Calculated properties

compound  space group  system  method  result
LaRu₃SnZr₄  P4/nmm  -  PBEsol  ΔH_f -0.60 eV atom⁻¹
NiMo6Te8  P-1  -  r2SCAN  shear modulus μ 24 GPa; E 62 GPa
Hf₁₂Mo₄N₂₄Sc₇Ti  C2  -  r2SCAN  ΔH_f -1.81 eV atom⁻¹
IrS₆Y₃  Ia3̄  -  r2SCAN  shear modulus μ 27 GPa; E 73 GPa
TaCrMnSi6  I4mm  -  r2SCAN  D_calc 6.67 g/cc; decomposition energy (negative if stable) 77 meV/atom; cohesive energy of the solid 4.99 eV atom⁻¹; density of states at the Fermi level 0.24 per eV per atom
Y2ScIrS6  P21/c  Ca on Y's site  the study of a defect (r²SCAN, against HSE06's band edges)  mid-gap defect formation energy in the most favourable chemical-potential limit 0.44 eV
Ta2Ir2GaAs  I-42d  -  r2SCAN  total magnetic moment per atom 0.00 μB/atom
Ag₇CmTiV₇O₈F₃₂  P1  -  r2SCAN  D_calc 4.88 g/cc
Tl2SiF6  Fm-3m  -  r2SCAN  total magnetic moment per atom 0.00 μB/atom
Ge₃O₁₂Sr₄Zr  Im3̄m  -  HSE06  calculated bandgap 4.40 eV
NSb₃Zr₅  P6₃/mcm  -  r2SCAN  ΔH_f -1.05 eV atom⁻¹
GaGeIr2O8  Immm  -  r2SCAN  ΔH_f -1.32 eV atom⁻¹
Ag₃Nb₄S₈  P6₃mc  -  r2SCAN  cell volume per atom 19.3 Å3/atom
Ge₂Li₄MgSe₇  Cc  -  r²SCAN+rVV10  total magnetic moment per atom 0.00 μB/atom
Ca2MnWO6  P21/c  ion: H, by: interstitial, directions: 3  a search for hops corrected in HSE06 (with a learned potential, which alone relaxed some or all structures)  HSE06 3D percolation barrier for interstitial H migration 0.60 eV
AlCa₈Ga₁₅O₃₂  Pm  -  r2SCAN  hydrogenic donor binding energy 28.36 meV; hydrogenic donor radius 17.7 angstrom; static dielectric constant for point-charge screening 14.2